Mg14GaSn (space group P4/mmm)
functional: DFT-r2SCAN
states at the Fermi level: 0.34 per eV per atom

HfTe (space group No. 187)
functional: DFT-r2SCAN
states at the Fermi level: 0.092 per eV per atom

CuGa$_{2}$Rh$_{4}$V (space group No. 123)
functional: DFT-r2SCAN
states at the Fermi level: 0.37 per eV per atom

BaRh2GaGe (space group I4mm)
functional: DFT-r2SCAN
states at the Fermi level: 0.34 per eV per atom

BGe$_{2}$V$_{6}$ (space group No. 189)
functional: DFT-r2SCAN
states at the Fermi level: 0.58 per eV per atom

Co$_{3}$Ni$_{12}$Pt (space group No. 123)
functional: DFT-r2SCAN
states at the Fermi level: 1.09 per eV per atom

Rh2ZnSi (space group P4/mmm)
functional: DFT-r2SCAN
states at the Fermi level: 0.33 per eV per atom

GaIr$_{2}$Zn$_{3}$ (space group No. 15)
functional: DFT-r2SCAN
states at the Fermi level: 0.37 per eV per atom

BaCr$_{2}$O$_{8}$Sc (space group No. 164)
functional: r²SCAN+U
states at the Fermi level: 0.41 per eV per atom

RhRuSi$_{2}$Sr$_{2}$ (space group No. 115)
functional: DFT-r2SCAN
states at the Fermi level: 0.41 per eV per atom

Ga$_{2}$InPd$_{8}$ (space group No. 71)
functional: DFT-r2SCAN
states at the Fermi level: 0.30 per eV per atom

Cr$_{2}$Pd$_{9}$V (space group No. 123)
functional: DFT-r2SCAN
states at the Fermi level: 1.03 per eV per atom